Computed values

Q: What does r2SCAN+SOC give for hexagonal ZnTi5 (P-6m2)?
A: The electronic density of states near the Fermi level (within about 0.2 eV) is 0.849 states/eV per atom.

Task: estimate the r²SCAN result for orthorhombic NiAsSe (Pmn21).
Answer: electronic density of states near the Fermi level (within about 0.2 eV) 0.549 states/eV per atom

Task: estimate the WC result for cubic NbCo4Al (F-43m).
Answer: electronic density of states near the Fermi level (within about 0.2 eV) 1.241 states/eV per atom

Q: What does DD-RSH-CAM give for hexagonal CaCN2 (P63/mmc)?
A: The calculated direct band gap is 6.101 eV.

Task: estimate the BLYP+SOC result for orthorhombic OsPt5 (Cmmm).
Answer: electronic density of states near the Fermi level (within about 0.2 eV) 1.240 states/eV per atom

Task: estimate the HSE06 result for orthorhombic Na2O (Pnma).
Answer: calculated bandgap 3.49 eV

Task: estimate the TM result for tetragonal BaAu3Ga (I4mm).
Answer: formation energy -0.46 eV per atom

Task: estimate the optB86b-vdW result for ScMg2 (Cmcm) (remark: doubtful: it includes the strain energy of another functional's geometry).
Answer: formation energy 0.00 eV per atom